Compound  Space group  Method  Mixing energy relative to SrMg2SbBi and SrCd2SbBi in the P3m1 structure [meV/atom]
SrMgCdSbBi  No. 8  DFT-PBEsol  -6.091